With AM05, we obtain for gold-site vanadium in beta-AuTi3 (Pm-3n) (1 of 8 replaced) (remark: doubtful: it includes the strain energy of another functional's geometry) an energy of substitution of 2.12 eV.
With DFT (PBEsol), we obtain for a (110)-cut slab of BiGaSn (around 12 angstroms thick, outermost gallium swapped out for zinc) (remark: doubtful) a N(E) within ~0.2 eV of EF of 0.563 states/eV per atom.